Simulation summary

## ordered Mg0.375Cd0.125Zn0.5O (Pm), neutral vacancy on the Mg sublattice (site 2 of 3), 32-atom host supercell
r2SCAN results
total spin moment per cell: 2 μB
maximum site-projected spin moment: 0.305 μB